DFT results

Cd₂SnSiP₄ [I4̄, #82], biaxial ε_∥ = -1.2%, (110) plane by r²SCAN → calculated minimum vertical band gap 1.652 eV